DFT results

An O atom (neighbours Zn at 2.01 Å (which has 4 O), Zn at 2.01 Å (4 O), In at 2.15 Å (6 O), In at 2.24 Å (6 O); 2.38 Å from the defect) at an O vacancy (charge +2; the missing O was bonded to 2 In and 1 Zn; nearest metals In at 2.0 Å, In at 2.1 Å, Zn at 2.3 Å, Ga at 3.1 Å and Zn at 3.2 Å) in a-InGaZnO4 (low density, 5.24 g/cc) was studied in LAK on r2SCAN geometries (remark: such values missed their lab check; a learned potential made the glass; includes a lasting rearrangement of the glass), where its ¹⁷O quadrupolar coupling constant C_Q equals -2.22 MHz and its quadrupolar asymmetry parameter ηQ equals 0.63.